Calculations on MgCd4Zn3O8 in Pm (+2.4% uniaxial strain along [001], other dimensions held) with PBEsol yield an energy relative to the unstrained cell of 3.690 meV/atom and a uniaxial stress, positive in tension of 3.790 GPa.
Calculations on hexagonal STeW in P-6m2 (under uniaxial strain of +3.6% in the [11-20] direction, other dimensions fixed) with SCAN (remark: doubtful: it includes the strain energy of another functional's geometry) yield an energy relative to the unstrained cell of 5.346 meV/atom.